DFT results

Si(CH3)3–OSiH3 + HCl (aqueous Si–O cleavage, low-k organosilicate cluster model), direct reaction with 1 M pre-associated etchant without forming an adduct, 3 extra explicit solvent waters; ωB97M-V/SMD//B3LYP-D4 (remark: this method missed its lab check; the change with temperature is unreliable); Gibbs free energy barrier at 80 °C (largest rise from the reactants or any preceding minimum) 95.6 kJ mol⁻¹; base-10 logarithm of the per-bond Eyring rate in s⁻¹ at 80 °C and a pre-associated etchant concentration of 1 mol L⁻¹ -1.3
Al-terminated Al3Ta(110) slab with Zn substituted at one Al site 5.3 Å below the surface; rev-vdW-DF2 (remark: this method missed its lab check on pure metals); ΔE_sub (Zn from Zn(s), Al to Al(s)) 0.41 eV
α-cristobalite SiO2(101) surface with 4.9 single silanol groups per nm², band of the bend of OH bonded to Si (the highest in wavenumber of 3 such; one mode per cell) at the reacting site before the step Hf-O-H* + ZrCl4 → Hf-O-ZrCl3* + HCl (earlier: HfCl4 binds at O-H and loses Cl as HCl, then H2O replaces the grafted group's Cl with OH, releasing HCl (three times)), cell covering 1.6 square nanometres; rev-vdW-DF2 (remark: such values missed their lab check in r2SCAN+rVV10); harmonic frequency 1074 cm-1
gas-phase ion-pair formation e⁻ + MgCp(NHMe) → Mg(NHMe)⁺ + Cp⁻ + e⁻; r2SCAN-D4//ωB97X-D3(BJ) (remark: not checked against measurements); E_th (thermochemical, 0 K) 8.82 eV